Computed values

- amorphous mixed oxide of indium, gallium and zinc in the atomic proportions 2:1:2, Ga atom (bonded to 4 O at 1.80 to 1.89 Å), defect-free quenched configuration #7: DFT-r2SCAN (remark: such values missed their lab check; a learned potential made the glass) C_Q (e²qQ/h) of ⁷¹Ga 15.2 MHz, electric field gradient asymmetry parameter 0.10
- amorphous mixed oxide of indium, gallium and zinc in the atomic proportions 1:4:1, Ga atom (bonded to 4 O at 1.83 to 1.87 Å) (the 2nd highest in coupling of 3 such), defect-free quenched configuration #6: HSE06 on r2SCAN geometries (remark: such values missed their lab check; a learned potential made the glass) C_Q (e²qQ/h) of ⁷¹Ga -15.7 MHz
- amorphous mixed oxide of indium, gallium and zinc in the atomic proportions 2:3:1, Ga atom (bonded to 4 O; 3.21 Å from the defect) at interstitial H (charge +1; as a hydroxyl; nearest metals Ga at 2.4 Å, Ga at 2.5 Å, Ga at 3.2 Å, Ga at 3.2 Å and In at 3.5 Å): DFT-r2SCAN (remark: such values missed their lab check; a learned potential made the glass; includes a lasting rearrangement of the glass) C_Q (e²qQ/h) of ⁷¹Ga 24.0 MHz, electric field gradient asymmetry parameter 0.39
- amorphous In-Ga oxide (In:Ga = 1:2), Ga atom (bonded to 4 O; 2.94 Å from the defect) at interstitial H (charge -1; as H on metal; nearest metals Ga at 1.7 Å, In at 1.9 Å, In at 2.4 Å, Ga at 2.9 Å and Ga at 3.4 Å): DFT-r2SCAN (remark: such values missed their lab check; a learned potential made the glass; usually not the lowest form at this charge; the sign means little, as η is near 1) C_Q (e²qQ/h) of ⁷¹Ga 9.8 MHz, electric field gradient asymmetry parameter 0.91